First-principles data

| compound | symmetry | case | theory | remark | result |
|---|---|---|---|---|---|
| hexagonal La2O3 | P-3m1 | Si on La's site next to Zr on La's site, charge +2, C1 but nearly Cs symmetry, local vibrational mode: the 2nd highest of 4 found about its light atoms | r2SCAN | - | KE(defect Si)/KE(mode) 0.45; KE(O)/KE(mode) for O at 1.67 Å from defect Si (higher ratio of 2 such atoms) 0.23; fractional contribution to the kinetic energy of the mode from one oxygen atom located 1.66 Å from the defect silicon 0.22; kinetic energy distribution (KED) fraction for the more weakly contributing of 2 O atoms located 1.67 Å from the defect Si 0.08; angle of the mode eigenvector to the crystallographic c axis at the defect's silicon atom 71 degrees |
| monoclinic hafnia | P2₁/c | (Nᵢ + Nb_Hf) complex, charge +1, spin 1/2, about C1 symmetry, nucleus: Nb with 7 O at 1.98 to 2.29 Å and 1 N at 2.09 Å, part of the defect, 2.09 Å from the atom with the most spin | PBEsol on HSE06 geometries | transition-metal guests' couplings missed their lab check; this charge is never the stable one | isotropic part of the ⁹³Nb hyperfine tensor -23.8 MHz; dipolar ⁹³Nb hyperfine coupling T (A∥ = A_iso + 2T) 2.21 MHz |
| clean MgO(100) slab | - | reaction Mg* + 2 HCl(g) + 2 PEt3(g) → Mg vacancy holding 2 H + MgCl2(PEt3)2(g) at a top Mg atom (originally bonded to 5 O), 1.41 nm² cell | RPBE//r2SCAN+rVV10 | not checked against measurements | overall energy of reaction per atom etched -0.66 eV |
| cleavage of the Si–O bond of Si(OH)F₂-OH by HF in the presence of H₃O⁺ in water | - | 3 further explicit waters, etchant at 1 mol/L, its parts already together, associative path | DLPNO-CCSD(T)/CBS//B3LYP-D4 plus ωB97M-V/SMD solvation | this method missed its lab check | ΔG at 25 °C from the separated reactants to the first transition state (Si–F bond formation with hydrogen transfer) 51.1 kJ mol⁻¹; relative free energy ΔG of the adduct IM1 at 25 °C (separated reactants taken as zero) 23.4 kJ mol⁻¹; Gibbs free energy of the second intermediate (adduct) relative to the separated reactants at 25 °C 5.5 kJ mol⁻¹ |
| alpha-quartz silica | - | (Oᵢ + S_O) complex, charge +1, spin 1/2, about C1 symmetry, nucleus: O with 1 S at 1.57 Å and 1 Si at 1.69 Å, 1.57 Å from the atom with the most spin | r2SCAN on HSE06 geometries | in a test radical the isotropic part was over 25% off the all-electron value | a_iso(¹⁷O) -33.4 MHz; uniaxial hyperfine constant b of the oxygen-17 nucleus (A∥ = a + 2b) -38.5 MHz |
| gaseous W(CH3)5F | - | - | ωB97X-D3(BJ) | - | dipole moment 1.19 D |
| hydrogenated amorphous silicon, with 10% H (modelled as H12Si108) | - | reaction Si-H + HCl → Si-Cl + H2 of one molecule with one Si-H bond, at one 1.5 Å bond picked as typical, with the attacked Si bonded to H at 1.50, Si at 2.38, Si at 2.39 and Si at 2.41 Å, and the leaving H to 1 Si | r2SCAN+rVV10 | a learned potential made the glass; some cells of the glass have a lower form | ZPVE contribution to the reactant-complex energy (w.r.t. the infinitely separated molecule and glass) 0.06 eV; ΔE_ZPE at the TS (vs. free gas + empty glass) 0.01 eV; ZPVE correction to the reaction energy (free molecule and guest-free glass as reactants, by-product released to the gas phase) -0.08 eV |
| the reaction Ni(CH2CHCH2)(Cp)* → Ni(cyclo[CCHCHCHCH])(CH2CHCH2)* + H* on Ni/Si-terminated NiSi(111) precovered with 5.2 Cl per nm² | - | 1.16 nm² cell | harmonic transition-state theory on rev-vdW-DF2 | this method missed its lab check on clean surfaces' barriers; the layer rearranges into a higher form than its reference, and a lower one may exist; the search may have missed a lower arrangement of the layer; may be too fast, as any rise to the separated fragments isn't counted | 200 °C forward rate constant, log10(k/s⁻¹) 1.7; 300 °C forward rate constant, log10(k/s⁻¹) 3.4; 400 °C forward rate constant, log10(k/s⁻¹) 4.6; log10(sr) at 300 °C, with sr the reactive sticking coefficient without blocking by the layer -8.0 |